[phonons alone in r²SCAN, at 300 K] Sc5SeS4 (R-3m, no. 166): mean free path of electrons at 300 K in r2SCAN = 2.4 nm
[phonons alone in r²SCAN, at 300 K] Sc12Ni5Al (Immm): mean free path of electrons at 300 K in r2SCAN = 1.7 nm